Calculations on Al$_{2}$ZnTi (I4/mmm, tetragonal) with r2SCAN meta-GGA yield a volume of 15.6 Å³ per atom.